First-principles data

[r2SCAN+rVV10] ordered K₀.₂₅Na₀.₇₅Ge₃P₃ (P4/m, #83): theoretical band gap = 0.73 eV
[HSE06] ZrSn₂O₄ (P2₁/c, #14): theoretical band gap = 1.36 eV
[HSE06] wurtzite LiF (P63mc): theoretical band gap = 10.02 eV [measured: LiF (Fm-3m): band gap 13.6 eV (direct)]
[HSE06] V₁₀Si₃O₁₆ (R-3m, #166): theoretical band gap = 2.89 eV
[r2SCAN] L12 Mg₃In: theoretical band gap = 0.00 eV [measured: band gap 0 eV (AuCu3 type, a metal, no gap)]
[r2SCAN] Sc₂ZrCd₂B₄ (P-3m1, #164): theoretical band gap = 0.00 eV
[r2SCAN] CsCa₂Cu₉As₅ (P-6m2, #187): theoretical band gap = 0.00 eV
[r2SCAN+rVV10] ordered CsTe₀.₅Se₁.₅ (P2₁3, #198): theoretical band gap = 1.60 eV
[HSE06] LiZn2Ta2F15 (P2/c): theoretical band gap = 6.64 eV
[r2SCAN+U] Ni₁₅VSi₈O₃₂ (Cm, #8): theoretical band gap = 0.31 eV
[HSE06] ordered Ba₁.₅Sr₀.₅C₃ (P-1, #2): theoretical band gap = 0.99 eV
[HSE06] Cu₂BeSnSe₄ (I-4, #82): theoretical band gap = 1.23 eV
[r2SCAN+rVV10] Ga₁₀Se₁₃ (R3, #146): theoretical band gap = 1.91 eV
[HSE06] CaGd₄Bi₄O₁₃ (C2/m, #12): theoretical band gap = 1.82 eV
[r2SCAN+U+rVV10] maricite-type AgMnVO₄: theoretical band gap = 2.13 eV
[HSE06] Ca7Ti8TcO24 (Pm): theoretical band gap = 1.93 eV
[GW (G0W0@r2SCAN)] RbHfAsS (P2₁/m, #11), start: r²SCAN: theoretical band gap = 1.11 eV
[HSE06 with spin-orbit coupling] LiBiS₂ (Fdd2, #43): theoretical band gap = 0.18 eV
[r2SCAN] Y₂Be₃Si₅ (P-3m1, #164): theoretical band gap = 0.00 eV
[HSE06] CuHgPS₄ (Pna2₁, #33): theoretical band gap = 1.93 eV
[GW (G0W0@r2SCAN)] Li3PSe4 (Pmn21), start: r²SCAN: theoretical band gap = 3.77 eV
[HSE06] VBO₄ (Pnma, #62): theoretical band gap = 4.12 eV
[HSE06] Sr₃Bi₂O (Cmcm, #63): theoretical band gap = 0.00 eV
[HSE06] AgPb₂Nb₃O₁₀ (Imm2, #44): theoretical band gap = 2.60 eV